Computed values

RPBE//rev-vdW-DF2 gives the reaction CN* → C* + N* on Al-terminated D023-ZrAl3(110) (remark: not checked against measurements) a reaction energy (each species adsorbed separately) of -0.07 eV.